Calculated properties

We ran GFN1-xTB (tight binding) on Mo₃WS₆Se₂ in Pm, #6 (uniaxial [010] strain of +1%, laterally clamped) (remark: doubtful: it relaxed to a cell whose proportions differ from the given one's by over 8%) and found that its average electron effective mass is 0.88 m₀.
We ran DFT (LDA) on Zn8S7Se in P3m1 (at 20 GPa) (remark: doubtful) and found that its average electron effective mass is 0.19 m₀.
We ran rev-vdW-DF2 on PbSnSSe in Pm (-3% biaxial strain in the (001) plane, other dimensions held) and found that its average electron effective mass is 0.22 m₀.
We ran DFT-PBEsol on Mg₃PSb in Pmm2, #25 (remark: doubtful: the gap is so narrow that the bands may be inverted) and found that its average electron effective mass is 0.29 m₀.
We ran DFT (LDA) on PbSi₂N₄ in Pm, #6 and found that its average electron effective mass is 0.34 m₀.
When Hf₄SO₇ in P1, #1 (uniaxially strained by +2% along [010]) is calculated with DFT-PBE, the average electron effective mass is 1.57 m₀.
We ran PBE+D3 on K2SrH2Br2 in P4/mmm (on the lattice of K2CaH2Br2) and found that its average electron effective mass is 0.70 m₀.
We ran GFN1-xTB (tight binding) on Mo₄S₇Se in Cm, #8 (remark: doubtful: it relaxed to a cell whose proportions differ from the given one's by over 8%) and found that its average electron effective mass is 0.82 m₀.
We ran rVV10 on ZnSnO₂ in P4mm, #99 and found that its average electron effective mass is 0.34 m₀.
When SiGe₅N₈ in Pm, #6 is calculated with DFT (LDA), the average electron effective mass is 0.32 m₀.
When a sheet of PbCdBr4 (-0.5% biaxial strain in its plane) is calculated with DFT-PBE, the average electron effective mass is 0.53 m₀.
When Al₂GaP₃ in P3m1, #156 (keeping the GaAl₂As₃ lattice) is calculated with WC, the average electron effective mass is 0.10 m₀.
When ZrSiC₂ in P6₃mc, #186 is calculated with DFT (LDA), the average electron effective mass is 0.46 m₀.
When Ge₂Sc₂S₂Te₃ in Cm, #8 is calculated with DFT-r2SCAN, the average electron effective mass is 0.60 m₀.
When In₂AlY₃N₆ in P31m, #157 is calculated with TPSS, the average electron effective mass is 0.16 m₀.
When ZnMg₃O₄ in Pm3̄m, #221 (uniaxial [111] strain of -4.5%, laterally clamped) is calculated with DFT-PBE, the average electron effective mass is 0.28 m₀.